Simulation summary

* α-cristobalite SiO2(101) with 4.9 single silanols per nm², band of the rock of CH3 bonded to Si (the highest in wavenumber of 3 such; 2 modes per cell) at the reacting site after the step O-H* + SiMe3(OEt) → O-SiMe2(OEt)* + CH4, 1.6 nm² cell: rev-vdW-DF2 (remark: such values missed their lab check in r2SCAN+rVV10; the product may have lower forms) mean harmonic wavenumber weighted by IR intensity 819 cm^-1